Simulation summary

formula; space group; system; method; remark; result; expt.
tetragonal MgCsRbBrCl₃; #107; -; r²SCAN; -; lowest Γ-point phonon frequency excluding acoustic modes (imaginary reported as negative) 48.67 cm^-1; -
rhombohedral ordered Cd₀.₇₅Zn₀.₂₅Se₀.₂₅Te₀.₇₅; #160; -0.75% biaxial strain in the (10-10) plane; HSE; -; lowest Γ-point phonon frequency excluding acoustic modes (imaginary reported as negative) 25.60 cm^-1; -
MgBe2P2; P-3m1; -; PET-OMat-S (machine-learned potential); -; "lowest Γ-point phonon frequency excluding acoustic modes (imaginary reported as negative) 158.4 cm^-1; κl,avg (300 K) 12.90 W m-1 K-1; lattice contribution to the thermal conductivity normal to the c axis at 300 K 14.18 W m-1 K-1; lattice thermal conductivity parallel to c (300 K) 10.33 W m-1 K-1; average κL at 300 K (isotopically pure) 13.26 W m-1 K-1"; -
rhombohedral In₄NAs₃; #160; -2.4% biaxial strain in the (0001) plane; r²SCAN; -; lowest Γ-point phonon frequency excluding acoustic modes (imaginary reported as negative) 33.29 cm^-1; -
tetragonal Cu₂CaSiAs; #107; -; HSE; -; lowest Γ-point phonon frequency excluding acoustic modes (imaginary reported as negative) 84.85 cm^-1; -
tetragonal ZnPd₂Ta; #123; -; HISS; -; lowest Γ-point phonon frequency excluding acoustic modes (imaginary reported as negative) 114.8 cm^-1; -
tetragonal SnCuY₂; #123; -; HSE; -; lowest Γ-point phonon frequency excluding acoustic modes (imaginary reported as negative) 36.78 cm^-1; -
orthorhombic PbCd₃Te₄; #25; -; PET-MAD-S 1.6 (machine-learned potential); -; lowest Γ-point phonon frequency excluding acoustic modes (imaginary reported as negative) 17.42 cm^-1; -
infinite-layer CuSrO₂; #123; +6.75% shear strain between [110] and [001]; PET-OMAD-S (machine-learned potential); -; lowest Γ-point phonon frequency excluding acoustic modes (imaginary reported as negative) 130.8 cm^-1; -
SnZn4Te2Se3; Cm; -; r²SCAN; -; "lowest Γ-point phonon frequency excluding acoustic modes (imaginary reported as negative) 39.55 cm^-1; one-third of the trace of the high-frequency dielectric tensor 8.070; n∞ (orientational average) 2.841"; -
orthorhombic CuRb₃I₂; #71; +1% biaxial strain in the (001) plane; SG4; -; lowest Γ-point phonon frequency excluding acoustic modes (imaginary reported as negative) 34.45 cm^-1; -
tetragonal CuVN; #129; at 12 GPa; HSE; -; lowest Γ-point phonon frequency excluding acoustic modes (imaginary reported as negative) 86.73 cm^-1; -
Nb3FeRh2; P4/mmm; -; HSE03; doubtful; lowest Γ-point phonon frequency excluding acoustic modes (imaginary reported as negative) 15.85 cm^-1; -
tetragonal AlTlF₄; #123; -; PET-MAD-S 1.6 (machine-learned potential); -; lowest Γ-point phonon frequency excluding acoustic modes (imaginary reported as negative) 31.28 cm^-1; -
tetragonal AuNiMoTi; #99; -; GGA-PBEsol; -; lowest Γ-point phonon frequency excluding acoustic modes (imaginary reported as negative) 114.1 cm^-1; -
ZrTe; P4/nmm; +2.4% biaxial strain in the (001) plane, other dimensions held; vdW-DF3-opt1; doubtful; lowest Γ-point phonon frequency excluding acoustic modes (imaginary reported as negative) 42.31 cm^-1; -
orthorhombic Pb₂CaTe₃; #71; -; r²SCAN; -; "lowest Γ-point phonon frequency excluding acoustic modes (imaginary reported as negative) 39.16 cm^-1; κl,avg (300 K) 1.095 W m-1 K-1; average κL at 300 K (isotopically pure) 1.101 W m-1 K-1"; -
VPd2Au; P4/mmm; +0.75% uniaxial strain along [100]; r²SCAN; -; lowest Γ-point phonon frequency excluding acoustic modes (imaginary reported as negative) 70.51 cm^-1; -
CaMgGe; P63mc; -; PET-OMAD-S (machine-learned potential); -; lowest Γ-point phonon frequency excluding acoustic modes (imaginary reported as negative) 109.1 cm^-1; -
monoclinic ordered PbGeSe₀.₅S₀.₅Te; #6; -; PET-MAD-S 1.6 (machine-learned potential); doubtful: the cells may differ in a second way, such as a distortion that only some of them made, so their differences needn't come from the stated change; lowest Γ-point phonon frequency excluding acoustic modes (imaginary reported as negative) 40.86 cm^-1; -
tetragonal Pd₄PtNiMg₆; #139; +1.6% uniaxial strain along [001], other dimensions held; r²SCAN; -; lowest Γ-point phonon frequency excluding acoustic modes (imaginary reported as negative) 80.14 cm^-1; -
orthorhombic CdAg₂SiS₂Se₂; #42; -; GGA-PBEsol; -; lowest Γ-point phonon frequency excluding acoustic modes (imaginary reported as negative) 28.90 cm^-1; -
trigonal HfTlKF₆; #149; -; vdW-DF3-opt2; -; lowest Γ-point phonon frequency excluding acoustic modes (imaginary reported as negative) -41.94 cm^-1; -
cubic Al₂CoFe; #225; at 10 GPa; EAM (force field); -; lowest Γ-point phonon frequency excluding acoustic modes (imaginary reported as negative) 218.1 cm^-1; -
cubic CaF₂; -; -1% uniaxial strain along [110]; GGA-PBEsol; -; "lowest Γ-point phonon frequency excluding acoustic modes (imaginary reported as negative) 244.2 cm^-1; one-third of the trace of the high-frequency dielectric tensor 2.326; n∞ (orientational average) 1.525"; "unstrained CaF2 (Fm-3m): refractive index 1.43 (mean index); unstrained CaF2 (fluorite, Fm-3m): electronic permittivity 2.06 (above 10^12 Hz)"
tetragonal AuTa₄; #87; +1% biaxial strain in the (110) plane; r²SCAN; -; lowest Γ-point phonon frequency excluding acoustic modes (imaginary reported as negative) 96.82 cm^-1; -
TiV2Ru; F-43m; at 9 GPa; HSE; -; lowest Γ-point phonon frequency excluding acoustic modes (imaginary reported as negative) 227.3 cm^-1; -
Ga3AlBN5; R3m; -; GGA-PBEsol; -; "lowest Γ-point phonon frequency excluding acoustic modes (imaginary reported as negative) 91.29 cm^-1; one-third of the trace of the high-frequency dielectric tensor 5.478; n∞ (orientational average) 2.341; birefringence Δn (ne − no) -0.028"; -
trigonal Al₂InPAs₂; #156; +2% uniaxial strain along [0001]; r²SCAN; -; "lowest Γ-point phonon frequency excluding acoustic modes (imaginary reported as negative) 54.82 cm^-1; κl,avg (300 K) 21.44 W m-1 K-1; lattice contribution to the thermal conductivity normal to the c axis at 300 K 25.30 W m-1 K-1; lattice thermal conductivity parallel to c (300 K) 13.72 W m-1 K-1; average κL at 300 K (isotopically pure) 21.47 W m-1 K-1"; -
monoclinic ordered In₀.₂Al₀.₈As₀.₄Sb₀.₆; #8; +2% uniaxial strain along [010]; PET-OMAD-S+D3(BJ) (machine-learned potential); -; lowest Γ-point phonon frequency excluding acoustic modes (imaginary reported as negative) 39.02 cm^-1; -
Ni4AgSb; C2/m; -; r²SCAN; -; lowest Γ-point phonon frequency excluding acoustic modes (imaginary reported as negative) 40.27 cm^-1; -
rhombohedral SnPb₃O₆; #148; at 6 GPa; r²SCAN; -; lowest Γ-point phonon frequency excluding acoustic modes (imaginary reported as negative) 44.59 cm^-1; -